First-principles data

Crystal & Space group & Theory & Formation energy [eV per atom] \\
\hline
GdRu$_{4}$B$_{4}$ & I4$_{1}$/acd & DFT (r2SCAN) & -0.51 \\
PtAuSn$_{2}$ & Pmmn & DFT (r2SCAN) & -0.31 \\
Ag$_{2}$GaS$_{3}$ & Cc & DFT (r2SCAN) & -0.38 \\
ScHfIr & Pnma & DFT (r2SCAN) & -0.87 \\
CaLa$_{3}$Fe$_{4}$O$_{12}$ & Pm & r2SCAN+U & -2.68 \\
C$_{8}$H$_{16}$Cl$_{2}$CuHg$_{2}$N$_{8}$ & P-1 & r2SCAN+rVV10 & -0.11 \\
BiRhSbO$_{6}$ & P-31c & DFT (r2SCAN) & -1.26 \\
Ag$_{2}$PbNpCl$_{8}$ & P-1 & r2SCAN+U & -1.40 \\
BaCrF$_{4}$ & C2/m & r2SCAN+U & -3.44 \\
TlPuO$_{3}$(SeO$_{3}$) & P1 & DFT (r2SCAN) & -1.56 \\
BaPtIn$_{2}$ & Cmcm & DFT (r2SCAN) & -0.78 \\
WPd$_{9}$Cu$_{2}$ & P4/mmm & DFT (r2SCAN) & -0.06 \\